Calculated properties

[harmonic transition-state theory on rev-vdW-DF2] reaction Ni(Cp)* + H* → Ni* + CpH* on Al-terminated Ni2Al3(10-11) (remark: this method missed its lab check on barriers; the saddle is only one stage's, and another may be higher; DFT didn't follow the whole path): lg(k_f/s⁻¹) at 200 °C, site-normalised, unit coverages = -13.5, lg(k_f/s⁻¹) at 300 °C, site-normalised, unit coverages = -9.4, lg(k_f/s⁻¹) at 400 °C, site-normalised, unit coverages = -6.4, log10 of the reverse rate coefficient in s⁻¹ per surface site at 300 °C, for unit coverages of the reacting species = 0.0
[HSE] interstitial-type B defect near the boundary of non-crystalline HfO2 on non-crystalline InGaZn4O7, 1.3 Å into the amorphous InGaZn4O7 from interface 2, bonded to 4 O at charge +3, Fermi level at the VBM of amorphous InGaZn4O7, against α-rhombohedral B (remark: one site in one model; includes a wider rearrangement of the stack; not converged with the cell's size; not checked against measurements): formation energy (q = +3) = -11.34 eV
[r2SCAN+rVV10 on rescaled r2SCAN geometries] Ta5N6 [P63/mcm], O trapped at a vacancy of N, O next to 5 Ta and 1 N, including the vacancy's formation, O taken from H2O with release of H2, removed N referred to the pure element (remark: not checked against measurements; the real crystal is probably full of vacancies, unlike this ideal one): solution energy without ZPE correction = 1.26 eV, E_sol incl. r2SCAN ZPE = 1.03 eV
[HSE] dangling bond on a Ga atom bonded to three N, with O added, near the interface of Si3N4 on the polar orientations of Al0.25Ga0.75N, 0.6 Å into the Al0.25Ga0.75N from interface 1, the metal face, (0001), of Al0.25Ga0.75N against Si3N4 (remark: one site in one model; shallow levels aren't counted; a lower structure may be missing; the passivant also bonds to other atoms): thermodynamically stable charge state for all Fermi levels in the Al0.25Ga0.75N gap = -1 e
[HSE] ordered Mg0.75Cd0.25Te [P-43m], sodium interstitial, an ordered alloy, with the pure elements as reservoirs (remark: a lower state may be missing; not checked against measurements): formation energy ΔE_f with the Fermi level at the center of the bandgap = -0.49 eV, most stable charge state with the Fermi level at midgap = 1 e, formation energy in the +1 charge state with the Fermi level at the valence band maximum = -1.87 eV
[r²SCAN] Mo [Im-3m], (100) cleavage through a layer of substitutional Mn on Mo sites, 2.52 Mn per nm² or 1 per 4 primitive cells of the plane, neutral cell, cut between atomic planes 1.58 Å apart (remark: not checked against measurements; r2SCAN probably overstates the clean faces' magnetism): change in work of separation per Mn solute atom vs. the undoped crystal, without surface relaxation = -1.68 eV, σ_max of the rigid traction–separation curve = 40.2 GPa, relative change in peak traction with respect to the pure crystal = -6.3 %
[r²SCAN] amorphous In-Ga-Zn-O (In:Ga:Zn = 1:1:4), Zn atom (bonded to 5 O; 3.84 Å from the defect) at interstitial H (charge -1; as H on metal; nearest metals Zn at 1.7 Å, In at 2.0 Å, Zn at 2.8 Å, In at 3.3 Å and Zn at 3.4 Å) (remark: such values missed their lab check; a learned potential made the glass; usually not the lowest form at this charge): zinc-67 quadrupolar coupling C_Q = -18.4 MHz, η (EFG) = 0.62
[r2SCAN+rVV10] amorphous As2Se3, reaction As-As + HCl → As-Cl + H-As of one molecule with one As-As bond, at one 2.53 Å bond picked for a low product, with the attacked As bonded to 2 Se and 1 As, and the leaving As to 1 Se and 2 As at angles of 85° and 95° to the bond, with the molecule beside it, before it reacts (remark: a learned potential made the glass): distance between the attacked and leaving As atoms = 2.52 Å, distance of the molecule's chlorine atom from the attacked arsenic atom = 3.33 Å, distance d(Cl–H) between the molecule's Cl and the H being transferred = 1.34 Å, d(As_leaving–H_transferred) = 4.89 Å
[ωB97M-V/SMD//B3LYP-D4] Ge–Si bond-breaking reaction in the etching of SiGe by aqueous HF2⁻ with NH4⁺, modeled by the GeH(SiH3)2-SiH3 cluster, 3 further explicit waters, etchant at 1 mol/L, its parts already together, direct path with no adduct (remark: this method missed its lab check; ωB97M-V's barriers for Ge and SiGe are far above those from measured etch rates): gas-phase electronic contribution to the activation free energy at 25 °C = 154.5 kJ mol⁻¹, ΔΔG‡_solv (continuum model, 25 °C) = -23.3 kJ mol⁻¹, ΔZPE‡ at 25 °C = -6.5 kJ mol⁻¹, thermal enthalpy term ΔH‡_therm of the Gibbs energy of activation at 25 °C = 3.4 kJ mol⁻¹, −TΔS‡ at 25 °C = 46.8 kJ mol⁻¹
[r2SCAN+rVV10] alpha-cristobalite SiO2 (101) surface, single silanol coverage 4.9 /nm², reaction O-SiMe3* + Zr(NMe2)4 → O-Zr(NMe2)3* + SiMe3(NMe2) (inhibitor's displacement; following O-H* + SiMe3(NMe2) → O-SiMe3* + HNMe2; the grafted Si is bonded to one O of the surface), 1.63 nm² cell (remark: other bonds change too): change in the reaction energy on including ZPE, for separated reactants going to separated products = 0.02 eV
[rev-vdW-DF2] Ti(cyclo[CCHCHCHCHCH])(C6H6) adsorbed on Si/Ti-terminated Ti5Si3(0001) (remark: the program warned about an electronic state): maximum C-C bond length within the adsorbate = 1.55 Å
[r2SCAN on r2SCAN+rVV10 geometries] N on the O sublattice at the 180° domain boundary on (010) in polar orthorhombic Hf0.5Zr0.5O2 (Pca2_1, No. 29), with the tetragonal pattern kept and the polar layers in register, cations ordered in planes that alternate along c, at -2% biaxial strain across the polar axis, charge -1, defect at (0.25, 0.75, 0.25) of the non-polar parent's cell, 3-fold O site, one defect per 53 Å² of wall, wall moving with oxygen staying in its cation tetrahedron (remark: not checked against measurements; uncorrected for its images' field, which can attract the wall): energy barrier for the DW to step through the point defect, easy direction of motion = 0.015 eV, maximum cumulative energy rise as the domain wall passes the defect, easier direction = 0.534 eV, E_a for domain-wall motion past the defect (overall, hard direction) = 0.572 eV
[r2SCAN ΔSCF on HSE06 geometries] amorphous ZrO2 on an amorphous SiO2 substrate, O atom (bonded to 2 Si at 1.71 to 1.76 Å and 1 Zr at 2.17 Å; 1.5 Å from the defect's centre; 0.7 Å into the amorphous SiO2 from the interface) at an O vacancy (charge +2; 0.3 Å into the amorphous ZrO2 from the interface) in a stack (remark: atoms' shifts narrowly missed their lab check; one small model of the interface; includes a wider rearrangement of the stack; atoms move off their sites; includes this model's interface dipole): O 1s core-level shift with respect to the mean binding energy in the interior of a-ZrO2 without the defect = 3.68 eV
[HISS] regular As-As bond with added H and OH near the interface of Al2O3 on As-terminated In0.5Ga0.5As(001), 1.2 Å into the In0.5Ga0.5As from interface 1, the upper As-terminated (001) face of In0.5Ga0.5As against Al2O3 (remark: one site in one model; shallow levels aren't counted; a lower structure may be missing; includes a wider rearrangement of the stack): thermodynamically stable charge state for all Fermi levels in the In0.5Ga0.5As gap = 0.00 e
[r²SCAN] diamond cubic Si [Fd-3m], S on Si's site next to interstitial N, in its lowest form at each charge: P_min (q = 0), lowest principal value of the elastic dipole tensor P_ij (P > 0 for expansion) = -0.3 eV, middle principal value of the elastic dipole tensor P_ij at q = 0 (positive = expands the crystal) = 2.4 eV, elastic dipole tensor, max. principal value (q = 0, > 0 for expansion) = 15.5 eV
[B2GP-PLYP-D3(BJ)//ωB97X-D3(BJ)] gas-phase dissociative ionization e⁻ + VO(OEt)3 → VO(OEt)2 + OEt⁺ (rearranged) + 2 e⁻ (remark: not checked against measurements): thermochemical reaction threshold ΔE(0 K) = 10.38 eV
[HSE] α-quartz GeO2, substitutional bromine impurity at the oxygen site (remark: the carriers may be the host's own; a charge may not be stable; the host's gap may be too narrow; this method missed its lab check): trap level E_t − E_v (3+/+) = 0.69 eV, trap depth E_c − E_t (3+/+) = 4.89 eV
[HSE06 ΔSCF on r2SCAN+rVV10 geometries] OH/H-terminated Ge(100)-(2×1) (one of each per dimer, all OH on the same side of the dimer row), surface O atom (bonded to Ge, and to W of the adsorbate; level with the adsorbate-free surface's top heavy atom) beside the adsorbed product of the step O-H* + WF6 → O-WF5* + HF, coverage 0.78 per nm² (remark: its lab check passed, but had no case like this; the product may have lower forms; less sure, as electrons probably drifted into a level that the hole pulls down): O 1s BE (vs. E_vac of the adsorbate-free surface, one-point calibration to experiment) = 536.52 eV
[r²SCAN] Cd substituting for Al at the Σ7 (321)[-111] symmetric tilt grain boundary in fcc Al, one Cd atom per 0.30 nm² of boundary, pulled along its normal at 0 K with the lateral lattice held, 52-site bicrystal 4.9 Å across at its narrowest with boundaries 14 Å apart: mean transverse (lateral) stress at maximum normal stress, positive in tension = 4.4 GPa, boundary-plane shear stress at maximum normal stress = 0.0 GPa
[DD-PBE0 on HSE06 geometries] m-ZrO2, substitutional selenium impurity at the oxygen site, charge -1, spin 1/2, on the O site with 3 Zr at a mean 2.09 Å, about C1 symmetry, nucleus: O with 4 Zr at 2.14 to 2.22 Å, 2.16 Å from the atom with the most spin: isotropic hyperfine parameter a for ¹⁷O = 1.74 MHz, ¹⁷O anisotropic hfi parameter (A∥ − a)/2 = -2.69 MHz, ¹⁷O NQCC = -0.91 MHz, atomic spin population (Voronoi partitioning) = 0.036 electrons
[r2SCAN+rVV10] non-crystalline GeSe, reaction Ge-Ge + H2O → Ge-OH + H-Ge of one molecule with one Ge-Ge bond, at one 2.5 Å bond picked as typical, with the attacked Ge bonded to 2 Se and 2 Ge, and the leaving Ge to 2 Se and 2 Ge at angles of 92°, 99° and 144° to the bond, in the product (remark: a learned potential made the glass): q_Bader(attacked Ge) = 1.03 e, Bader effective charge of the departing Ge atom = 0.92 e, Bader effective charge of the O atom originating from the molecule = -1.27 e, AIM charge on the hydrogen atom being transferred = -0.30 e
[r²SCAN] amorphous InGaZnO4 quenched at 3 K/ps, In atom (bonded to 6 O; 3.53 Å from the defect) at an O vacancy (charge +2; the missing O was bonded to 2 In and 1 Ga; nearest metals In at 2.0 Å, Ga at 2.1 Å, Ga at 2.5 Å, In at 2.7 Å and Ga at 3.3 Å) (remark: such values missed their lab check, which had only other elements; a learned potential made the glass): ¹¹⁵In quadrupole coupling C_Q (eQV_zz/h) = -111 MHz, η (EFG) = 0.45
[optB88-vdW//rev-vdW-DF2] the reaction Ni(acac)2* → Ni(CH3C(O)CC(CH3)O)(acac)* + H* on Al/Ni-terminated NiAl(110) precovered with 1.8 CH3CH(CH2)CH3 per nm², 1.64 nm² cell, acac: acetylacetonate (remark: the same calculation in rev-vdW-DF2 missed its lab check on clean surfaces' barriers; any barrier to entering the layer is left out): TS energy vs. gas-phase reactant = -0.31 eV
[PBE0-D3(BJ)//ωB97X-D3(BJ)] gaseous Ir((CH3)3CNH)Cl2 (remark: strong spin-orbit coupling is left out): S–T gap (E_triplet − E_singlet) = 29.2 kJ mol⁻¹